Formula, Space group, Method, Reflectance (450 nm) [%], Reflectance (550 nm) [%], Reflectance (633 nm) [%], Reflectance (650 nm) [%]
MgHfIr4Zn2, P4/mmm, r²SCAN, 48, 55, 48, 47
rhombohedral Ga2 La1 Mg2 Pd2, "R3̄m, rhombohedral", r²SCAN, 46, 41, 57, 60
hexagonal Al6 Rh1 Zn2, "P6̄2m, hexagonal", r²SCAN, 71, 70, 68, 68
Zr3RhPt2Al3, P-62m, r²SCAN, 50, 55, 58, 57
Mg5HfRh6, Cmmm, r²SCAN, 51, 54, 55, 55
tetragonal Ag4 La5 Mg4, "I4/m, tetragonal", r²SCAN, 54, 61, 63, 63
monoclinic Au1 Cu1 Sr2, "P2₁/m, monoclinic", r²SCAN, 45, 58, 51, 51
V2W2Cr, C2/m, r²SCAN, 57, 59, 59, 59
Mg5TiRh6, Cmmm, r²SCAN, 53, 54, 54, 53
tetragonal Ca2 Ga1 Ge2 Rh5, "P4/mbm, tetragonal", r²SCAN, 43, 53, 55, 54
rhombohedral Cr2 Fe3 Ge2, "R3m, rhombohedral", r²SCAN, 52, 54, 56, 55
MgZn2-type YRe₂, -, r²SCAN, 55, 60, 66, 66
orthorhombic Ge2 Rh1 Sr1, "Cmcm, orthorhombic", r²SCAN, 39, 47, 56, 58
hexagonal Ca1 Ga2 Ni3, "P6/mmm, hexagonal", r²SCAN, 38, 57, 66, 68
tetragonal Al1 Cu1 Pt2 Sr1, "I4̄m2, tetragonal", r²SCAN, 48, 51, 54, 54
orthorhombic P1 Pt1 Sc2, "Amm2, orthorhombic", r²SCAN, 52, 47, 43, 42
monoclinic Pd3 Pt1 Sc1, "C2/m, monoclinic", r²SCAN, 55, 55, 56, 56
hexagonal Ru3 Sc3 Si1 Sn2, "P6̄2m, hexagonal", r²SCAN, 50, 46, 53, 55
cubic Mn1 Sc1 Zn4, "F4̄3m, cubic", r²SCAN, 51, 55, 63, 64
tetragonal ordered Ta₀.₂Nb₀.₈Mn, "P4/mmm, tetragonal", r²SCAN, 62, 63, 62, 61
tetragonal Ca1 Ga1 Si1 Zn2, "I4̄m2, tetragonal", r²SCAN, 55, 57, 63, 63
TiVMoZn, P4mm, r²SCAN, 56, 58, 60, 59
tetragonal Ca1 Sc2, "P4/nmm, tetragonal", r²SCAN, 42, 59, 62, 62
monoclinic Ag2 Au2 Ge1, "C2/m, monoclinic", r²SCAN, 64, 66, 69, 69
monoclinic Ga8 La3 Rh3, "C2/m, monoclinic", r²SCAN, 52, 55, 57, 57
Ni3Cu, Pmmm, r²SCAN, 64, 64, 69, 71
orthorhombic Ca1 La1 Zn4, "Immm, orthorhombic", r²SCAN, 59, 62, 69, 70
triclinic Al11 Re4, "P1̄, triclinic", r²SCAN, 48, 47, 45, 45
orthorhombic Ag7 Mg2 Sb1 Sn2, "Cmmm, orthorhombic", r²SCAN, 61, 63, 66, 66
CaRuAsF, P4/nmm, r²SCAN, 38, 49, 42, 40
Ca3AgZn2, P4/mmm, r²SCAN, 53, 41, 59, 66
Ba3Pt7In2, R-3m, r²SCAN, 51, 57, 58, 58